{"compound": "OH-covered monoclinic HfO2(-111) (2.3 terminal OH nm⁻², 2.3 bridging OH nm⁻²)", "system": "band of the bend of OH bonded to two Hf (the 2nd highest in wavenumber of 5 such; 2 modes per cell) at the reacting site after the step (O)2HfCl2* + H2O → (O)2HfCl(OH)* + HCl (earlier: HfCl4 binds at O-H and loses Cl as HCl, then the grafted group loses Cl as HCl to another O-H), simulation cell of 1.3 nm²", "method": "r2SCAN+rVV10", "remark": "such values missed their lab check in r2SCAN+rVV10; the product may have lower forms", "minimum harmonic wavenumber among the band's modes [cm⁻¹]": 924, "highest harmonic frequency in the band [cm⁻¹]": 929}
{"compound": "the gas-phase dissociative electron attachment e⁻ + NiHCl → NiCl + H⁻", "method": "PBE0-D3(BJ)//ωB97X-D3(BJ)", "remark": "not checked against measurements", "Eth (thermochemical, 0 K) [eV]": 1.82}
{"compound": "unimolecular gas-phase decomposition of Ga(O2CH) to Ga + O2CH", "method": "CCSD(T)//ωB97X-D3(BJ)", "remark": "not checked against measurements", "D_0 [eV]": 4.89}
{"compound": "zinc-blende GeSi", "space_group": "F-43m", "system": "P on Si's site, ordered model, charge +1, no free-carrier scattering, 1e20 defects/cm³", "method": "r2SCAN + T-matrix and Boltzmann transport", "remark": "this method missed its lab check on dopants that give free carriers; the real, disordered material conducts heat much less well", "lattice thermal conductivity at 300 K with defect scattering from the mass difference only [W m⁻¹ K⁻¹]": 127, "lattice thermal conductivity at 300 K with defect scattering from force-constant changes only [W m⁻¹ K⁻¹]": 117}
{"compound": "tetragonal (P42/nmc) Hf0.5Zr0.5O2 with Sc on 12.5% of the cation sites and compensating vacancies on 3.12% of the O sites", "system": "clamped to the polar phase's (111) plane at -2% biaxial strain, in its own lowest orientation, one quasi-random Hf14Zr14Sc4O62 cell", "method": "r2SCAN+rVV10", "O effective coordination number": 3.5, "average bond length of O [Å]": 2.145}
{"compound": "wurtzite ZnO", "space_group": "P63mc", "system": "vacancy of Zn, charge 0, spin 1, about Cs symmetry, nucleus: O with 4 Zn at 1.96 to 1.98 Å, 3.02 Å from the atom with the most spin, mean of 2 alike", "method": "r2SCAN on HSE06 geometries", "remark": "in a test radical the isotropic part was over 25% off the all-electron value", "¹⁷O A_iso [MHz]": -1.89, "oxygen-17 anisotropic hyperfine constant b, defined by A∥ = a + 2b [MHz]": -3.22}
{"compound": "Si", "system": "Ti interstitial, charge +1, spin 3/2, about Td symmetry, nucleus: Si with 4 Si at 2.35 to 2.42 Å and 1 Ti at 2.77 Å, 2.77 Å from the atom with the most spin, mean of 6 alike", "method": "HSE06", "remark": "the isotropic part lacks core polarization", "weakest principal silicon-29 hyperfine coupling [MHz]": 3.97, "intermediate-magnitude principal value of the ²⁹Si hyperfine tensor [MHz]": 4.02, "largest-magnitude principal value of the ²⁹Si hyperfine tensor [MHz]": -6.12}
{"compound": "amorphous oxide with a metal composition of In:Ga:Zn = 4:2:3", "system": "Ga atom (with a share of the trapped electrons; neighbours O at 1.88, 1.89 and 1.95 Å; nearest metal Ga at 2.77 Å; 1.53 Å from the defect) at an O vacancy (charge 0; the missing O was bonded to 2 In and 2 Ga; nearest metals Ga at 1.5 Å, Ga at 1.9 Å, In at 2.4 Å, In at 2.5 Å and Zn at 3.5 Å)", "method": "LAK on r2SCAN geometries", "remark": "such values missed their lab check; a learned potential made the glass; it may ionize in a larger cell", "C_Q (e²qQ/h) of ⁷¹Ga [MHz]": 16.9, "electric field gradient asymmetry parameter": 0.53}
{"compound": "reaction Co(tmeda)Cl2* + SiH3* → Co(tmeda)Cl* + SiH3Cl* on Si-terminated CoSi2(111)", "system": "tmeda: tetramethylethylenediamine", "method": "rev-vdW-DF2", "remark": "this method puts whole depositions too far uphill", "reaction energy E_rxn, non-interacting separate adsorbates [eV]": -0.19}
{"compound": "reaction MoH2Cp2(g) + 20 H2O(g) → Mo(s) + 10 CO2(g) + 26 H2(g)", "method": "ωB97M(2) with measured sublimation enthalpies", "remark": "the same calculation in ωB97M-V missed its lab check", "enthalpy of reaction at 298 K [eV]": 6.63}
{"compound": "gaseous VBr2⁺", "system": "triplet, cation of: vanadium dibromide", "method": "ωB97X-D3(BJ)", "V–Br distance (center to ligand) [Å]": 2.213, "angle between two V–Br bonds [deg]": 118}
{"compound": "bare Ir(111)", "system": "O atom (bonded to H and C) of intact adsorbed HCOOH, coverage 0.98 per nm²", "method": "RPBE ΔSCF on r2SCAN+rVV10 geometries", "binding energy Eb of the oxygen 1s level with respect to the Fermi energy after calibration to one experimental line [eV]": 533.16}
{"compound": "freestanding (001)-oriented ZrO2 thin film 6 cation layers thick, cut from the ferroelectric orthorhombic Pca2_1 phase", "system": "polar axis along c, uptake of 2 NH3 per face per 27 Å² cell, face polarity as cut", "method": "r2SCAN+rVV10", "remark": "not checked against measurements; the film left that phase as it relaxed, and what it became depends on the search", "slab energy in excess of the bulk crystal and free NH3 at 0 K, divided by the total area of both surfaces [J m-2]": 0.652, "excess energy over the bulk monoclinic (P21/c) polymorph and free NH3 molecules at 0 K [meV per cation]": 215.7}
{"compound": "sinoite (Si2N2O)", "system": "P atom occupying a Si lattice site, charge -2, spin 1/2, about C1 symmetry, nucleus: Si with 1 O at 1.62 Å and 3 N at 1.72 to 1.74 Å, 2.74 Å from the atom with the most spin", "method": "PBEsol on HSE06 geometries", "remark": "this charge is never the stable one", "∫(ρ↑ − ρ↓) dV over the atom's Voronoi cell [electrons]": 0.008}
{"compound": "unpassivated Ag(111) surface", "system": "reaction SiMe3(NMe2) → SiMe3* + NMe2* (dissociative adsorption), surface supercell of 1.15 nm²", "method": "r2SCAN+rVV10", "remark": "not checked against measurements", "adsorption energy of the reactant before it reacts (negative values mean binding) [eV]": -0.87, "energy of the product relative to the separated reactants [eV]": 0.58}
{"compound": "reaction Rh(hfac)* → Rh(CF3C(O)CC(CF3)O)* + H* on Rh(111)", "system": "hfac: hexafluoroacetylacetonate", "method": "harmonic transition-state theory on rev-vdW-DF2", "remark": "this method missed its lab check on barriers", "log10 of the forward rate constant in s⁻¹ at 200 °C": 3.8, "log10 of the forward rate constant in s⁻¹ at 300 °C": 5.5, "log10 of the forward rate constant in s⁻¹ at 400 °C": 6.6, "log10(k_rev/s⁻¹) at 300 °C, per site at unit coverages": 4.0}
{"compound": "wurtzite AlN alloyed with Mg and Zr at 12.5% and 12.5% of the cation sites, respectively", "system": "fully relaxed Al36Mg6Zr6N48 supercell, one special quasi-random structure", "method": "r2SCAN+rVV10", "remark": "this method missed its lab check", "thickness-mode electromechanical coupling coefficient kt² [%]": 17.5}
{"compound": "Ru(PhEt)(chd) adsorbed on Ru(0001) precovered with 0.6 PhEt per nm²", "system": "1.59 nm² cell, PhEt: ethylbenzene, chd: 1,3-cyclohexadiene", "method": "rev-vdW-DF2", "remark": "this method missed its lab check on clean surfaces", "E_ads (negative if bound) [eV]": -1.66, "adsorption energy difference from the bare surface (positive if weaker) [eV]": 0.28}
{"compound": "OH-terminated amorphous SiO2 (4.1 OH nm⁻²)", "system": "inhibitor layer of p-toluidine (bound by toluidine + OH* → C7H8N* + H2O), 1.45 nm² supercell, coverage of 0.7 molecules/nm²", "method": "r2SCAN+rVV10", "remark": "one patch of a glass that a learned potential made; the slab has a lower form; this layer may not form", "fraction of the surface shadowed by the molecules' van der Waals spheres": 0.26, "maximum opening diameter [Å]": 8.4, "average height of each molecule's highest atom above the surface [Å]": 2.1}
{"compound": "the product complex of the gas-phase ligand exchange In(CH3)3 + AlI3 → In(CH3)2I + Al(CH3)I2", "system": "singlet", "method": "r2SCAN-D4//ωB97X-D3(BJ)", "remark": "not checked against measurements", "enthalpy at 298 K with respect to the infinitely separated reactants [kJ mol⁻¹]": -165.0}
{"compound": "gas-phase dissociative electron attachment e⁻ + Sn(NMe2)4 → Sn(NMe2)3⁻ + NMe2", "method": "r2SCAN-D4//ωB97X-D3(BJ)", "remark": "not checked against measurements", "Eth (thermochemical, 0 K) [eV]": -0.19}
{"compound": "Co", "space_group": "P63/mmc", "system": "N atoms dispersed at random in the lattice interstices, defect-to-lattice-site ratio 6.2:100, initial spin moments aligned parallel", "method": "LDA on PBEsol geometries", "N(EF) [states/(eV atom)]": 0.94}
{"compound": "HfZrO4 (hafnium zirconium oxide)", "space_group": "Pc", "system": "oxygen–zirconium divacancy, ordered alloy, lowest-energy configuration for each charge state", "method": "HSE06", "remark": "not checked against measurements", "trap level Et − Ev (-3/-4) [eV]": 5.39}
{"compound": "gas-phase reaction AlHBr2 → AlHBr + Br", "method": "ωB97M-V//PBE0-D3(BJ)", "remark": "not checked against measurements", "enthalpy of reaction at 298 K [kJ mol⁻¹]": 418.4}
{"compound": "I-transfer step from adsorbed SiHI3 to the Cu(111) surface, SiHI3* → SiHI2* + I*", "method": "harmonic transition-state theory on RPBE//rev-vdW-DF2", "remark": "it probably has a faster way to split; a reactant or product has no intact minimum; the reactant is unbound in this method, so this means little", "log10 of the forward rate constant in s⁻¹ at 200 °C": 12.1, "log10 of the forward rate constant in s⁻¹ at 300 °C": 12.2, "log10 of the forward rate constant in s⁻¹ at 400 °C": 12.3}
{"compound": "the gas-phase dissociation SnF3(OH)⁺ → SnF3 + OH⁺", "method": "ωB97M-V//ωB97X-D3(BJ)", "remark": "not checked against measurements", "fragmentation energy at 0 K [eV]": 4.50}
{"compound": "adsorbate-free α-Al2O3(0001)", "system": "ligand transfer O* + SiF4 → O-SiF3* + F*, which hands F to a top Al atom (originally bonded to 3 O), cell area 1.37 nm²", "method": "HSE06-D3(BJ)//r2SCAN+rVV10", "remark": "not checked against measurements", "ΔE_ads before reaction (negative if bound) [eV]": -2.20, "E(product) − E(separated reactants) [eV]": -3.18}
{"compound": "rocksalt TiC", "system": "Ge atom occupying a Ti lattice site", "method": "RPBE", "remark": "not checked against measurements", "isotropic elastic dipole (positive for lattice expansion) [eV]": 1.4}
{"compound": "HF + SiHF2(GeH3) reaction yielding SiF3(GeH3) + H2 in water", "system": "1 M undissociated species in pure water, implicit solvent only", "method": "LC-ωPBE-D3(BJ)/SMD//B3LYP-D4", "remark": "checked against only a few measurements; the continuum hydrates HF too weakly", "Gibbs free energy change for the reaction at 25 °C [kJ mol⁻¹]": -115.3}
{"compound": "amorphous In-Ga oxide (In:Ga = 3:1)", "system": "In atom (bonded to 6 O; 3.71 Å from the defect) at an O vacancy holding one H (charge +1; as H on metal; the missing O was bonded to 3 In and 1 Ga; nearest metals In at 2.0 Å, In at 2.2 Å, In at 2.3 Å, Ga at 2.9 Å and In at 3.7 Å)", "method": "LAK on r2SCAN geometries", "remark": "such values missed their lab check, which had only other elements; a learned potential made the glass", "indium-115 quadrupolar coupling C_Q [MHz]": 95}
{"compound": "N on O's site in amorphous In-Zn oxide (In:Zn = 1:2)", "system": "at an O site originally bonded to Zn at 2.00 Å, In at 2.08 Å, Zn at 2.09 Å, In at 2.09 Å, Fermi level at the conduction band minimum, against ½N2 and ½O2", "method": "DD-PBE0", "remark": "a learned potential made the glass; not checked against measurements, and a related check on crystals missed; one site in one model; may include the glass's own relaxation", "formation energy in charge state +1 [eV]": 5.03, "formation energy in charge state -1 [eV]": 3.76}
{"compound": "O in-diffusion at θ-CuAl2(001) (Al termination)", "system": "most weakly bound O adatom at a coverage of 5.5 atoms/nm² (4 per cell), the rest remaining adsorbed, from its most stable surface site to its most stable subsurface site within 2.15 Å of the surface", "method": "rev-vdW-DF2 + harmonic transition-state theory", "remark": "not checked against measurements", "log₁₀(k/s⁻¹) at 200 °C": -5.5, "log₁₀(k/s⁻¹) at 300 °C": -2.3, "log₁₀(k/s⁻¹) at 400 °C": 0.0}